## α-cristobalite SiO2(101) with 4.9 single silanols per nm², reaction Ga-O-H* + SiMe3(NMe2) → Ga-O-SiMe3* + HNMe2 (next cycle's ligand exchange; following O-H* + GaMe3 → O-GaMe2* + CH4 and then O-GaMe2* + H2O → O-GaMe(OH)* + CH4 and then O-GaMe(OH)* + H2O → O-Ga(OH)2* + CH4; the grafted Ga is bonded to one O and one OH of the surface), 1.63 nm² cell
transition-state theory on HSE06-D3(BJ)//r2SCAN+rVV10 results
remark: r2SCAN+rVV10 missed its lab check on barriers; a higher saddle may lie on the way; the barrier may be largely the molecule's release from another site; the starting surface has a lower form
log10 surface reaction rate constant (s⁻¹, from the adsorbed state, 100 °C): -6.1
log10 surface reaction rate constant (s⁻¹, from the adsorbed state, 200 °C): -2.4
log10 surface reaction rate constant (s⁻¹, from the adsorbed state, 300 °C): 0.1
log10 surface reaction rate constant (s⁻¹, from the adsorbed state, 400 °C): 1.8

## diffusion of the interstitial Cu in bulk rock-salt ZrN
DFT-r2SCAN results
remark: not checked against measurements
migration energy barrier: 0.76 eV